Calculations on Ti₃Te₄ (#148) with PET-OMat-S (machine-learned potential) yield a VRH shear modulus G of 13.13 GPa, a modulus of elasticity (Hill average) of 34.21 GPa, a c11 of 48.13 GPa, a c12 of 17.07 GPa, a c13 of 21.84 GPa and a c33 of 42.77 GPa.

With PET-OMat-S (machine-learned potential), we obtain for Pd₉NiAg₂ (#123) a VRH shear modulus G of 44.81 GPa, a modulus of elasticity (Hill average) of 122.3 GPa, a c11 of 179.2 GPa, a c12 of 136.9 GPa, a c13 of 136.1 GPa and a c33 of 184.4 GPa.

Calculations on HfTi₅Fe₄Cu₂ (#139) with MACE-MPA-0 (machine-learned potential) yield a VRH shear modulus G of 60.07 GPa, a modulus of elasticity (Hill average) of 158.3 GPa, a c11 of 229.6 GPa, a c12 of 93.09 GPa, a c13 of 114.3 GPa and a c33 of 200.2 GPa.

Calculations on Ta3Cu5 (Cmmm) with PET-OMat-S (machine-learned potential) (remark: doubtful: it relaxed to a cell whose proportions differ from the given one's by over 8%) yield a VRH shear modulus G of 42.02 GPa, a modulus of elasticity (Hill average) of 116.6 GPa, a Poisson's ratio (Voigt–Reuss–Hill average) of 0.387, a longitudinal wave speed cL in a polycrystal of 4.288 km s⁻¹, a vt (polycrystal) of 1.841 km s⁻¹ and a θD from elastic constants of 254.5 K.

Calculations on YNi₂TaO₆ (#146) with DFT (r2SCAN) yield a VRH shear modulus G of 69.35 GPa, a modulus of elasticity (Hill average) of 182.9 GPa, a c11 of 272.4 GPa, a c12 of 140.5 GPa and a c13 of 118.2 GPa.

With PET-OMat-S (machine-learned potential), we obtain for Co₅CuAl₄ (#123) a VRH shear modulus G of 99.01 GPa, a modulus of elasticity (Hill average) of 249.7 GPa, a c11 of 250.5 GPa, a c12 of 137.7 GPa, a c13 of 132.2 GPa and a c33 of 260.4 GPa.

Calculations on K₂ScH₅ (#123) (on the lattice of K2AlH5) with PET-OMat-S (machine-learned potential) yield a VRH shear modulus G of 11.54 GPa, a modulus of elasticity (Hill average) of 30.53 GPa, a c11 of 46.36 GPa, a c12 of 8.30 GPa, a c13 of 17.24 GPa and a c33 of 102.4 GPa.

Calculations on Sc₃InN₂ (#194) with PET-OMat-S (machine-learned potential) yield a VRH shear modulus G of 76.92 GPa, a modulus of elasticity (Hill average) of 186.5 GPa, a c11 of 244.3 GPa, a c12 of 71.58 GPa, a c13 of 35.48 GPa and a c33 of 207.4 GPa.